At the r2SCAN+rVV10//rev-vdW-DF2 level, the reaction HCl* → Cl* + H* on Si/Ti-terminated Ti5Si3(0001) (remark: the same calculation in rev-vdW-DF2 missed its lab check; run without spin, with rev-vdW-DF2's change with spin added; the program warned about an electronic state; the saddle is mainly another motion than the bond's breaking) shows a forward barrier E_a,fwd, referenced to the adsorbed reactant of 0.01 eV and an apparent activation energy relative to the gas-phase reactant of -0.52 eV.

At the r²SCAN level, an O atom (neighbours Ga at 1.93 Å (which has 3 O), Ga at 1.93 Å (6 O), In at 2.19 Å (6 O); 3.29 Å from the defect) at an O vacancy with one H 3.2 Å away (charge -1; as H on metal; the missing O was bonded to 3 In and 1 Ga; the metals nearest to the vacant site are Ga at 1.7 Å, In at 1.8 Å, In at 2.5 Å, Ga at 3.6 Å and Ga at 3.7 Å) in amorphous In-Ga-O with In:Ga = 1:1 (remark: not checked against measurements; a learned potential made the glass; metals trap two of the electrons, and in HSE06 such forms are almost never as stable as charge +1; without the cell's charged background, about 0.2 eV higher per unit of positive charge; with the core hole its sign may differ) shows an initial-state contribution to the O 1s binding energy shift from the average over O atoms in the defect-free film of -0.46 eV and an initial-state chemical shift of the O 1s XPS binding energy from the same atom's defect-free value of -0.45 eV.

At the r2SCAN molecular dynamics level, the recoil ejection of WO from the surface of initially bare W(110), then modified (added O: 4.7 per nm²) (kick along the outward normal to the group WO as a whole with ligands that it shared with its neighbours, which has 10 W-W, 1 W-O and 2 O-W bonds to the surface and whose W lies 1.15 Å below the highest atom, 0.85 nm² cell at 0 K, one trajectory after a recoil of 16.07 eV) shows a zenith angle of the direction of travel as the ejected W clears the surface of 16 °, a lateral kinetic energy of the W atom as it clears the surface of 0.14 eV, an E_k(slab) when the W gets clear of the surface of 1.95 eV and a maximum atomic displacement in the slab as the W atom clears the surface of 1.79 Å.

According to r2SCAN+rVV10, polar orthorhombic (Pca21) Hf0.5Zr0.5O2 with Ta on 12.5% of the cation sites and N on 6.25% of the anion sites (fully relaxed, single Hf14Zr14Ta4O60N4 SQS) (remark: not checked against measurements) has an ε_∞ (mean) of 5.24.

At the harmonic transition-state theory on optB88-vdW//rev-vdW-DF2 level, the reaction OH* → H* + O* on Al/Cu-terminated η2-CuAl(001) (axes b < c < a) (remark: the same calculation in rev-vdW-DF2 missed its lab check on barriers) shows a log10 of the rate constant of the forward reaction in s⁻¹ at 200 °C of 4.5, a log10 of the rate constant of the forward reaction in s⁻¹ at 300 °C of 5.9, a log10 of the rate constant of the forward reaction in s⁻¹ at 400 °C of 7.0 and a log10 of the reverse reaction rate per site in s⁻¹ at unit coverages and 300 °C of 3.3.

According to harmonic transition-state theory on optB88-vdW//rev-vdW-DF2, the SiH2Cl2* → SiH2Cl* + Cl* step on NiSi2(111) with Si termination and 8.7 Cl per nm² preadsorbed (periodic surface cell of 1.15 square nanometres) (remark: the same calculation in rev-vdW-DF2 missed its lab check on clean surfaces' barriers; the surface itself rearranges; the layer rearranges into a higher form than its reference, and a lower one may exist; the barrier may be too high, as the path starts above the reactants' lowest state) has a log10 of the reverse reaction rate per site in s⁻¹ at unit coverages and 300 °C of 0.4.

According to rev-vdW-DF2, an ordered monolayer of the phosphonic acid C7H9O3P (R-PO(OH)2 → RPO3H* + ½ H2, R = benzyl) on clean Co(0001) single-crystal surface (4.76 molecules/nm², 2 per cell) (remark: this kind of calculation missed its lab check) has a monolayer height, measured from the uncoated surface's highest atom to the molecules' highest atom with H omitted of 8.2 Å.

According to transition-state theory on rev-vdW-DF2 on r2SCAN+rVV10 geometries, a single He atom on free-standing monolayer 1H-MoSe2 with O substituting one Se in the top layer (remark: not checked against measurements; rough, by a factor of ten or more; no tunnelling) has a decadic logarithm of the sheet penetration rate (s⁻¹ per opening, from free gas at 1 bar, 25 °C) of -74.5 and a decadic logarithm of the sheet penetration rate (s⁻¹ per opening, from free gas at 1 bar, 400 °C) of -29.3.

At the r²SCAN level, hafnium disilicide (Cmcm, no. 63) (C49 phase (c < a < b setting), (010)[100] shear, remaining stress components relaxed to zero) shows a relative volume change at 1.4% shear strain of 0.0 %, a relative volume change at 3.5% shear strain of 0.2 %, a relative volume change at 7% shear strain of 0.6 %, a relative volume change at 10.5% shear strain of 1.4 %, a relative volume change at 14% shear strain of 2.5 % and a relative volume change at 17.5% shear strain of 3.7 %.

According to transition-state theory on r2SCAN+rVV10 with PBEsol's prefactor, a lone Al adatom at a step of Nb(110) whose edge runs along a close-packed row (remark: this method missed its lab check on barriers; the program warned about an electronic state; the slab's magnetism may be an artefact; the prefactor is assumed, and may be tenfold off) has a rate constant k(25 °C) per path for descent of the step by the exchange mechanism of 1.4e+07 s⁻¹, a rate constant k(100 °C) per path for descent of the step by the exchange mechanism of 1.7e+08 s⁻¹, a rate constant k(250 °C) per path for descent of the step by the exchange mechanism of 2.8e+09 s⁻¹ and a rate constant k(400 °C) per path for descent of the step by the exchange mechanism of 1.4e+10 s⁻¹.

At the LAK on r2SCAN geometries level, an O atom (bonded to 1 In and 2 Ga; to 2 In and 1 Ga without the defect; 2.47 Å from the defect) at interstitial H (charge -1; as H on metal; nearest metals In at 1.8 Å, In at 2.1 Å, Ga at 2.7 Å, Ga at 2.8 Å and In at 3.2 Å) in amorphous indium gallium zinc oxide with an atomic ratio of In:Ga:Zn = 2:3:1 (remark: such values missed their lab check; a learned potential made the glass; the structure isn't a minimum in HSE06; usually not the lowest form at this charge; includes a lasting rearrangement of the glass) shows a C_Q(¹⁷O) of 4.51 MHz.

According to RPBE//r2SCAN+rVV10, the etch step (*C)SiF3 + HF(g) → *CH + SiF4(g) (HF breaking the last Si-C back bond; once the site has reacted with 2 HF) on 4H-SiC(0001) with a single hydrogen atom chemisorbed on each first-layer Si atom (lateral cell size: 0.98 nm²) (remark: not checked against measurements; may include the relief of strain in an etched pit; on the hexagonally stacked one of this polytype's two terraces; other bonds change too) has a reaction energy from separated reactants to separated products of -3.70 eV, a reaction energy from separated reactants to adsorbed products of -3.58 eV and a desorption energy of the gas-phase product of -0.13 eV.

At the r²SCAN level, Pd on B's site in BN (F-43m) (remark: the spin is unsure) shows a number of unpaired electrons in the +2 charge state of 1, a number of unpaired electrons in the 0 charge state of 3, a number of unpaired electrons in the -1 charge state of 2, a number of unpaired electrons in the -2 charge state of 1, a number of unpaired electrons in the -3 charge state of 0.0 and a μ_Pd in the PAW sphere at defect charge state q = +2 of 0.40 Bohr magnetons.

At the HSE06 on r2SCAN geometries level, Hf on Si's site at the 30° Shockley partial in Si (Fd-3m) (Burgers vector 1/6⟨112⟩, line along ⟨110⟩, glide plane (111), core structure: glide set, with its core atoms paired along the line, one defect per 15.4 Å of line) (remark: the same calculation in r2SCAN missed its lab check) shows a defect–dislocation binding energy at E_F = E_V + 0.16 eV, positive for attraction of 1.09 eV and a defect–dislocation binding energy at E_F = E_V + 1.11 eV, positive for attraction of 1.09 eV.

At the ωB97M-V/SMD//B3LYP-D4 level, the aqueous cleavage of the Zr-O bond of Zr(OH)3-OZr(OH)3 (a cluster model of ZrO2) by HF with H3O⁺ (3 further explicit waters, etchant at 1 mol/L, its parts already together, a path on which the metal first binds the new group) (remark: this method missed its lab check; includes the metal's uptake of water; the metal may hold too few waters; forms with a further bridge, which can be much lower, were left out) shows a Gibbs free energy of the first intermediate (bond intact, new non-water ligand on the metal) relative to the separated reactants at 25 °C of -177.6 kJ/mol, a Gibbs free energy change from the isolated reactants to the second transition state (involving 2 H transfers) at 25 °C of -136.0 kJ/mol, a ΔG(separated reactants → Int2) at 25 °C, with the bond still intact and a new ligand other than water on the metal of -182.1 kJ/mol and a free energy of the third transition state (Zr-O bond breaking) with respect to the isolated reactants at 25 °C of -132.2 kJ/mol.

At the ωB97M-V//ωB97X-D3(BJ) level, the gas-phase dissociation CoCp(vtms)⁻ → Co(vtms) + Cp⁻ (vtms: vinyltrimethylsilane) (remark: not checked against measurements; a ground state's spin is unsure; spin-contaminated) shows a dissociation energy D_0 of 3.10 eV.